Calculated properties

According to PBEsol on HSE06 geometries, W on Zr's site in monoclinic ZrO2 [P21/c] (charge +1, spin 1/2, about C1 symmetry, nucleus: W with 7 O at 1.91 to 2.24 Å, part of the defect and with the most spin) (remark: transition-metal guests' couplings missed their lab check; much of the isotropic part may be the PAW potential's error; the PAW potential made test molecules' isotropic parts too large; the orbital term is left out, and may be large; the isotropic part lacks core polarization) has a tungsten-183 isotropic HFCC of -103 MHz.

At the DD-PBE0 on HSE06 geometries level, a W_{Hf}-Al_{Hf} pair in ordered Hf0.5Zr0.5O2 [Pc] (polar orthorhombic phase, Hf and Zr in alternate (001) planes, charge -1, spin 1, about C1 symmetry, nucleus: W with 7 O at 1.98 to 2.31 Å, part of the defect and with the most spin) (remark: transition-metal guests' couplings missed their lab check; much of the isotropic part may be the PAW potential's error; the PAW potential made test molecules' isotropic parts too large; the orbital term is left out, and may be large; the isotropic part lacks core polarization) shows a tungsten-183 isotropic HFCC of -198 MHz.

At the DD-PBE0 on HSE06 geometries level, Mg on Hf's site next to W on Hf's site in monoclinic HfO2 [P21/c] (charge -1, spin 1/2, about C1 symmetry, nucleus: W with 7 O at 1.86 to 2.22 Å, part of the defect and with the most spin) (remark: transition-metal guests' couplings missed their lab check; much of the isotropic part may be the PAW potential's error; the PAW potential made test molecules' isotropic parts too large; the orbital term is left out, and may be large; the isotropic part lacks core polarization) shows a tungsten-183 isotropic HFCC of -193 MHz.

According to DD-PBE0 on HSE06 geometries, W on Ga's site in InGaZnO4 [P2/m] (Ga and Zn ordered in rows, charge +2, spin 1/2, about Cs symmetry, nucleus: W with 5 O at 1.84 to 2.11 Å, part of the defect and with the most spin) (remark: transition-metal guests' couplings missed their lab check; sensitive to the k-mesh; much of the isotropic part may be the PAW potential's error; the PAW potential made test molecules' isotropic parts too large; the orbital term is left out, and may be large; the isotropic part lacks core polarization) has a tungsten-183 isotropic HFCC of -170 MHz.